Simulation summary

r²SCAN run on a-InGaZnO (In:Ga:Zn = 5:1:3), O atom (bonded to 2 In and 2 Zn at 1.92 to 2.18 Å), pristine, quenched model 5 (remark: such values missed their lab check; a learned potential made the glass) finished: electric quadrupole coupling constant C_Q of the O-17 nucleus = -1.07 MHz, quadrupolar asymmetry = 0.74
HSE06 (partly with r²SCAN force constants) + T-matrix and Boltzmann transport run on zinc telluride, H_i center, charge state -1, free-carrier scattering neglected (remark: the same calculation in r2SCAN missed its lab check on dopants that give free carriers; the defect's scattering is probably a little low; rough, as an atom is too loosely held to be harmonic) finished: concentration of defects at which the phonon thermal conductivity at 300 K falls by 10% = 1.7e+18 cm⁻³, concentration of defects at which the phonon thermal conductivity at 300 K falls by 50% = 4.7e+19 cm⁻³
HSE06 ΔSCF on r²SCAN+rVV10 geometries run on aminated m-HfO2(001) (3.8 μ-NH2 nm⁻², 3.8 μ-OH nm⁻²), N atom (bonded to 2 C and Hf; one of 3 alike) of intact adsorbed Hf(NMe2)4, coverage = 0.95/nm2 (remark: not checked against measurements; the surface is metastable, as it has a lower form; at best metastable, as a reacted form is lower) finished: ΔEB(N 1s) vs. N bonded to 2 C and 1 Hf in Hf(NMe2)4(g) = -1.08 eV
RPBE//r²SCAN+rVV10 run on (-111) surface of HfF4, reaction Hf* + 4 F* + 3 Si(CH3)3(OCH3)(g) → Hf vacancy + HfF(OCH3)3(g) + 3 SiF(CH3)3(g) at a top Hf atom (originally bonded to 6 F), 1.78 nm² slab cell (remark: r2SCAN+rVV10 missed its lab check on which materials etch) finished: overall reaction energy per removed atom = 0.79 eV
rev-vdW-DF2 run on reaction Rh(CH2CHCHCH2)(Cp)* → Rh(CH2CHCCH2)(Cp)* + H* on Rh(111) precovered with 7.6 CO per nm², slab cell with a surface area of 1.57 nm² finished: breaking C-H bond distance at the TS = 1.70 Å, modulus of the imaginary harmonic frequency of the transition structure on a rigid slab = 471 cm^-1, q_Bader(ads) at the TS = 0.40 e, E_ZPE(TS) − E_ZPE(IS) = -0.19 eV
r²SCAN on HSE06 geometries run on alpha-quartz silicon(IV) oxide [P3221], Bi_Si center, charge 0, spin 1/2, about C1 symmetry, nucleus: O with 1 Si at 1.62 Å and 1 Bi at 2.11 Å, with the most spin (remark: in a test radical the isotropic part was over 25% off the all-electron value) finished: isotropic part of the ¹⁷O hyperfine tensor = -89.3 MHz, anisotropic part b of the ¹⁷O hyperfine interaction (A∥ = a_iso + 2b) = -50.3 MHz
r²SCAN run on a-InGaZnO (In:Ga:Zn = 1:3:2), O atom (bonded to 2 In and 1 Ga at 1.78 to 2.13 Å), pristine, quenched model 8 (remark: such values missed their lab check; a learned potential made the glass) finished: electric quadrupole coupling constant C_Q of the O-17 nucleus = 5.76 MHz, quadrupolar asymmetry = 0.42
RPBE-D3//r²SCAN+rVV10 run on CO adsorbed on bare zinc-blende ZnS(110), coverage 0.82 per nm², intact (remark: the same calculation in r2SCAN+rVV10 missed its lab check) finished: ΔE_ads (negative means binding) = -0.32 eV
optB86b-vdW on r²SCAN geometries run on Ni2Al3 [P-3m1], Nb diffusion via vacancies, substituting for Ni, as a complex with a vacant Ni site (remark: not checked against measurements; may not be converged with the cell's size) finished: vacancy–solute binding energy, positive for attraction = 1.35 eV
RPBE run on platinum dialuminide [Fm-3m], cubic fluorite, shear plane (111), shear direction [11-2], all other σij = 0 (remark: past the first instability in r2SCAN) finished: τ_true at shear strain γ = 33.2% = 9.68 GPa
DD-r²SCAN run on elemental silicon, (Zn_Si–Ni_i) defect complex, lowest-energy structure taken separately for each charge finished: relaxation volume for q = -1, EF at the VBM = 7.1 Å³, V_rel (q = -1, EF = CBM) = 9.8 Å³, minimum dE_f/dε over defect orientations for biaxial tensile strain in the (001) plane, q = -1, EF at the VBM = -69 meV/%, max. slope of formation energy vs. (001) biaxial tensile strain across orientational variants of the defect, q = -1, EF = VBM = -29 meV/%, strain derivative of the defect formation energy for uniaxial stress along [110] (tensile strain positive), charge state -1, EF at the VBM, minimum over defect orientations = -54 meV/%, formation energy change per unit tensile strain under [110] uniaxial stress, highest value over orientations, q = -1, EF at the valence band maximum = 26 meV/%
r²SCAN on r²SCAN+rVV10 geometries run on isolated slab with 6 metal-atom layers built from bulk P21/c Hf0.5Zr0.5O2 in the (-111) orientation, alternating Hf and Zr layers, bare, 2 Sc and 1 V_O per 44 Å² cell with Sc substituted for Hf, dopants in the second cation layer (remark: not checked against measurements; includes a move of the O vacancy to the surface) finished: solution energy of Sc taking up bixbyite Sc2O3 and giving off monoclinic HfO2 = 0.439 eV per Sc, change in E_vac(dopant side) − E_vac(far side) due to doping = -0.67 eV